LaFeSi (space group P4/nmm), (001) surface, slab: large
functional: the study of adsorption in BEEF-vdW (on RPBE's structures)
BEEF-vdW ensemble spread of the H* binding energy: 0.07 eV
BEEF-vdW ensemble spread of the S* binding energy: 0.19 eV
σ<sub>BEEF</sub>-vdW(ΔE<sub>ads</sub>(H) − ΔE<sub>ads</sub>(S)): 0.17 eV

(110) CoV surface (space group Pm-3m)
functional: the study of adsorption in BEEF-vdW (on RPBE's structures)
BEEF-vdW ensemble spread of the H* binding energy: 0.10 eV

(101) Cu<sub>2</sub>GeTe<sub>3</sub> surface (space group Imm2)
functional: the study of adsorption in BEEF-vdW (on RPBE's structures)
BEEF-vdW ensemble spread of the H* binding energy: 0.07 eV

(10-10) zeta-Sn<sub>3</sub>Cu<sub>10</sub> surface (space group P6<sub>3</sub>/m)
functional: the study of adsorption in BEEF-vdW (on RPBE's structures)
BEEF-vdW ensemble spread of the H* binding energy: 0.08 eV

(0001) Ti<sub>2</sub>CBi surface (space group P6<sub>3</sub>/mmc)
functional: the study of adsorption in BEEF-vdW (on RPBE's structures)
BEEF-vdW ensemble spread of the H* binding energy: 0.13 eV
BEEF-vdW ensemble standard deviation of the OH adsorption energy: 0.36 eV
BEEF-vdW error estimate for the adsorption energy of H relative to that of OH: 0.27 eV

(0001) ThLu<sub>3</sub> surface (space group P6<sub>3</sub>/mmc)
functional: the study of adsorption in BEEF-vdW (on RPBE's structures)
BEEF-vdW ensemble spread of the H* binding energy: 0.10 eV

(100) NbTe<sub>4</sub> surface (space group P4/mcc)
functional: the study of adsorption in BEEF-vdW (on RPBE's structures)
BEEF-vdW ensemble spread of the H* binding energy: 0.09 eV
BEEF-vdW ensemble spread of the S* binding energy: 0.09 eV
σ<sub>BEEF</sub>-vdW(ΔE<sub>ads</sub>(H) − ΔE<sub>ads</sub>(S)): 0.09 eV

(301) Pt<sub>8</sub>V surface (space group I4/mmm)
functional: the study of adsorption in BEEF-vdW (on RPBE's structures)
BEEF-vdW ensemble spread of the H* binding energy: 0.07 eV
BEEF-vdW ensemble spread of the S* binding energy: 0.17 eV
σ<sub>BEEF</sub>-vdW(ΔE<sub>ads</sub>(H) − ΔE<sub>ads</sub>(S)): 0.15 eV